Task: estimate the LAK on r2SCAN geometries result for an O atom (bonded to 1 In and 2 Ga at 1.85 to 2.11 Å) in amorphous InGaZnO4 of low density (5.24 g/cm³) (defect-free, quenched sample 8) (remark: such values missed their lab check; a learned potential made the glass).
Answer: quadrupole coupling C_Q of ¹⁷O 5.33 MHz

Q: What does LAK on r2SCAN geometries give for an O atom (bonded to 1 In and 2 Ga; 1.97 Å from the defect) at interstitial H (charge -1; as a hydroxyl; nearest metals Zn at 2.5 Å, Zn at 2.6 Å, Ga at 2.7 Å, In at 2.8 Å and Ga at 3.0 Å) in a-InGaZnO (In:Ga:Zn = 2:1:1) (remark: such values missed their lab check; a learned potential made the glass; the structure isn't a minimum in HSE06; metals trap two of the electrons, and in HSE06 such forms are almost never as stable as charge +1; includes a lasting rearrangement of the glass)?
A: The quadrupole coupling C_Q of ¹⁷O is 4.28 MHz.

Task: estimate the r²SCAN result for an O atom (bonded to 1 In and 3 Zn; 3.49 Å from the defect) (the higher in coupling of 2 such) at an O vacancy holding one H (charge -1; as H on metal; the missing O was bonded to 2 In and 2 Zn; nearest metals Zn at 1.8 Å, In at 2.0 Å, Zn at 2.3 Å, In at 2.7 Å and In at 3.7 Å) in a-InGaZnO (In:Ga:Zn = 5:1:6) (remark: such values missed their lab check; a learned potential made the glass; it may ionize in a larger cell; metals trap two of the electrons, and in HSE06 such forms are almost never as stable as charge +1).
Answer: quadrupole coupling C_Q of ¹⁷O 2.95 MHz and field-gradient asymmetry η 0.64

Q: What does LAK on r2SCAN geometries give for an O atom (of a hydroxyl; neighbours In at 2.15 Å (which has 5 O), In at 2.22 Å (7 O); H at 0.980 Å; 0.98 Å from the defect) at interstitial H (charge -1; as a hydroxyl; nearest metals Zn at 2.4 Å, In at 2.7 Å, In at 2.8 Å, Ga at 2.9 Å and In at 3.1 Å) in a-InGaZnO (In:Ga:Zn = 2:2:1) (remark: such values missed their lab check; a learned potential made the glass; metals trap two of the electrons, and in HSE06 such forms are almost never as stable as charge +1; the sign means little, as η is near 1)?
A: The quadrupole coupling C_Q of ¹⁷O is -5.50 MHz and the field-gradient asymmetry η is 0.81.

Q: What does r²SCAN give for an O atom (neighbours Ga at 1.85 Å (which has 5 O), Ga at 1.88 Å (4 O), Ga at 1.90 Å (4 O); 2.42 Å from the defect) at an O vacancy holding one H (charge -1; as H on metal; the missing O was bonded to 4 Ga; nearest metals Ga at 1.9 Å, Ga at 2.1 Å, Ga at 2.2 Å, Ga at 2.3 Å and Ga at 3.2 Å) in amorphous form of Ga2O3 (remark: such values missed their lab check; a learned potential made the glass; metals trap two of the electrons, and in HSE06 such forms are almost never as stable as charge +1)?
A: The quadrupole coupling C_Q of ¹⁷O is 7.38 MHz and the field-gradient asymmetry η is 0.14.

Q: What does r²SCAN give for an O atom (bonded to 1 Ga and 3 Zn; to 1 Ga and 2 Zn without the defect; 2.68 Å from the defect) at an O vacancy (charge +2; the missing O was bonded to 3 Ga; nearest metals Ga at 1.7 Å, Ga at 1.9 Å, Zn at 3.1 Å, Zn at 3.3 Å and Ga at 3.4 Å) in a-InGaZnO (In:Ga:Zn = 1:3:2) (remark: such values missed their lab check; a learned potential made the glass; includes a lasting rearrangement of the glass)?
A: The quadrupole coupling C_Q of ¹⁷O is 3.64 MHz and the field-gradient asymmetry η is 0.75.

Q: What does r²SCAN give for an O atom (bonded to 4 In; 3.31 Å from the defect) at an O vacancy holding one H (charge +1; as H on metal; the missing O was bonded to 4 In; nearest metals In at 2.0 Å, In at 2.5 Å, In at 2.6 Å, In at 3.0 Å and In at 3.7 Å) in amorphous form of In2O3 (remark: such values missed their lab check; a learned potential made the glass)?
A: The quadrupole coupling C_Q of ¹⁷O is -2.99 MHz and the field-gradient asymmetry η is 0.21.

Task: estimate the r²SCAN result for an O atom (bonded to 4 In; 2.91 Å from the defect) at an O vacancy holding two H (charge +2; as one H on metal and a hydroxyl; the missing O was bonded to 2 In and 1 Zn; nearest metals In at 2.0 Å, In at 2.1 Å, Zn at 2.3 Å, In at 3.2 Å and Zn at 3.3 Å) in a-InGaZnO (In:Ga:Zn = 5:1:3) (remark: such values missed their lab check; a learned potential made the glass).
Answer: quadrupole coupling C_Q of ¹⁷O -2.67 MHz and field-gradient asymmetry η 0.77